Q: What does r²SCAN give for In$_2$O (#142)?
A: The density ρ is 5.92 g/cc, the signed distance to the hull of all other phases (positive above) is 209 meV per atom, the cohesive energy is 3.37 eV atom⁻¹ and the electronic density of states at the Fermi level N(E$_F$) is 0.19 per eV per atom.
When In2O (phase not stated) is measured, the density is 6.99 g/cm³.

Q: What does r²SCAN give for OZn?
A: The density ρ is 5.72 g/cc, the signed distance to the hull of all other phases (positive above) is -971 meV per atom and the cohesive energy is 3.79 eV atom⁻¹.
Measurements on it find a density of 5.66 g/cm³ (zincite, 293 K) and a cohesive energy of 728.18 kJ/mol, or 3.7735 eV per atom (atomisation enthalpy at 298 K).

Q: What does r²SCAN give for BaBiSnF7 (P21/c)?
A: The density ρ is 5.96 g/cc, the signed distance to the hull of all other phases (positive above) is 5 meV per atom and the cohesive energy is 4.42 eV atom⁻¹.

Q: What does r²SCAN give for YIn3O6 (P6/mmm)?
A: The density ρ is 6.48 g/cc, the signed distance to the hull of all other phases (positive above) is 199 meV per atom and the cohesive energy is 4.99 eV atom⁻¹.

Task: estimate the r²SCAN+rVV10 result for Ba4P2S (I-42d).
Answer: density ρ 4.72 g/cc, signed distance to the hull of all other phases (positive above) -34 meV per atom and cohesive energy 4.36 eV atom⁻¹

Task: estimate the r²SCAN result for MgHfF6 (Fm-3m).
Answer: density ρ 4.18 g/cc, signed distance to the hull of all other phases (positive above) -10 meV per atom and cohesive energy 5.66 eV atom⁻¹

Q: What does r²SCAN+rVV10 give for FeGa$_2$Te$_4$ (#82)?
A: The density ρ is 5.56 g/cc and the cohesive energy is 3.27 eV atom⁻¹.

Task: estimate the r²SCAN+rVV10 result for Mn3AlAs3 (Pnma).
Answer: density ρ 5.41 g/cc, signed distance to the hull of all other phases (positive above) 129 meV per atom and cohesive energy 3.67 eV atom⁻¹

Task: estimate the r²SCAN result for FeHf (#221).
Answer: density ρ 12.66 g/cc, cohesive energy 5.64 eV atom⁻¹ and electronic density of states at the Fermi level N(E$_F$) 0.341 per eV per atom

Task: estimate the r²SCAN+rVV10 result for BiO$_4$Si$_2$ (#166).
Answer: density ρ 3.76 g/cc, signed distance to the hull of all other phases (positive above) 142 meV per atom, cohesive energy 5.84 eV atom⁻¹ and electronic density of states at the Fermi level N(E$_F$) 0.03 per eV per atom

Task: estimate the r²SCAN result for RhW$_2$Zn (#129).
Answer: density ρ 15.07 g/cc, signed distance to the hull of all other phases (positive above) 54 meV per atom and electronic density of states at the Fermi level N(E$_F$) 0.42 per eV per atom

Q: What does r²SCAN give for B$_2$BeC$_2$ (#164)?
A: The density ρ is 2.30 g/cc, the signed distance to the hull of all other phases (positive above) is 202 meV per atom and the cohesive energy is 6.24 eV atom⁻¹.

Q: What does r²SCAN give for BLa$_2$N$_3$Zn$_2$ (#12)?
A: The density ρ is 5.91 g/cc, the signed distance to the hull of all other phases (positive above) is 70 meV per atom, the cohesive energy is 5.05 eV atom⁻¹ and the electronic density of states at the Fermi level N(E$_F$) is 0.07 per eV per atom.

Task: estimate the r²SCAN result for NiAs-type NiS.
Answer: density ρ 5.37 g/cc and cohesive energy 4.29 eV atom⁻¹
When it is measured, the density is 5.5 g/cm³ (NiAs type). When NiS (phase not stated) is measured, the cohesive energy is 797 kJ/mol (heats of formation).

Q: What does r²SCAN give for O$_5$Sc$_2$Sn (#12) (nonmagnetic calculation)?
A: The density ρ is 4.95 g/cc and the cohesive energy is 6.19 eV atom⁻¹.

Q: What does r²SCAN+rVV10 give for In2VAsSe6 (Imma)?
A: The density ρ is 5.44 g/cc, the signed distance to the hull of all other phases (positive above) is 59 meV per atom, the cohesive energy is 3.52 eV atom⁻¹ and the electronic density of states at the Fermi level N(E$_F$) is 0.15 per eV per atom.

Q: What does r²SCAN+U give for AlGeNi$_4$O$_8$ (#160)?
A: The density ρ is 5.61 g/cc and the signed distance to the hull of all other phases (positive above) is 60 meV per atom.

Task: estimate the r²SCAN result for CuHg2Si2F13 (P-1) (no spin).
Answer: density ρ 4.80 g/cc, cohesive energy 3.90 eV atom⁻¹ and electronic density of states at the Fermi level N(E$_F$) 0.315 per eV per atom

Task: estimate the r²SCAN+U result for ZnNi3O4 (R3m).
Answer: density ρ 6.47 g/cc and signed distance to the hull of all other phases (positive above) 85 meV per atom

Task: estimate the r²SCAN result for O$_2$Zn$_3$ (#115).
Answer: density ρ 6.11 g/cc, cohesive energy 3.27 eV atom⁻¹ and electronic density of states at the Fermi level N(E$_F$) 0.074 per eV per atom

Task: estimate the r²SCAN result for Hf2Ti2C3 (C2/m).
Answer: density ρ 8.91 g/cc, signed distance to the hull of all other phases (positive above) 13 meV per atom, cohesive energy 7.38 eV atom⁻¹ and electronic density of states at the Fermi level N(E$_F$) 0.34 per eV per atom

Task: estimate the r²SCAN+rVV10 result for CoNi$_2$PZr (#139).
Answer: density ρ 7.62 g/cc, signed distance to the hull of all other phases (positive above) 153 meV per atom, cohesive energy 5.49 eV atom⁻¹ and electronic density of states at the Fermi level N(E$_F$) 0.41 per eV per atom

Task: estimate the r²SCAN+U result for FeHf$_2$InO$_6$ (#29).
Answer: density ρ 8.20 g/cc and signed distance to the hull of all other phases (positive above) 74 meV per atom

Task: estimate the r²SCAN+U result for Ga$_2$Mo$_3$O$_{12}$ (#60) (nonmagnetic calculation).
Answer: density ρ 3.79 g/cc